First-principles data

IrCr₂SbO₈ (#65) by PBEsol → density of states within about 0.4 eV of the Fermi level 0.272 states/eV per atom, spin polarisation near the Fermi level 78.61 %, largest spin moment on one atom 2.308 μB
Ta₄Nb₇ (#2), (001) biaxial strain, ε = -0.5% by BEEF-vdW → density of states within about 0.4 eV of the Fermi level 1.427 states/eV per atom
ZrTaSn₂S₈ (#10), (100) biaxial strain, ε = +2.4% by r2SCAN+rVV10 → density of states within about 0.4 eV of the Fermi level 0.205 states/eV per atom
NbS2 (P-6m2) by vdW-DF → density of states within about 0.4 eV of the Fermi level 0.721 states/eV per atom